Simulation summary

Compound  Case  Theory  Remark  Result
wurtzite BeO with Zn on 16.7% of the cation sites  stress-free, one quasi-random Be40Zn8O48 cell, uniform polarization reversal through the layered hexagonal structure  r2SCAN+rVV10  this method missed its lab check; real films switch at far lower fields  intrinsic coercive field from the path's steepest slope (forward) 43.3 MV/cm; intrinsic coercive field from the path's steepest slope (backward) 43.8 MV/cm
gas-phase dissociative electron attachment e⁻ + ScCp2H → ScCp2 + H⁻  -  B2GP-PLYP-D3(BJ)//ωB97X-D3(BJ)  not checked against measurements  thermochemical threshold energy at 0 K 2.41 eV